orthorhombic BaPd(010)/tetragonal Bi2O2Se(101) junction
functional: r2SCAN+rVV10
remark: this method failed a lab check: work of separation
W_sep: 1.23 J/m2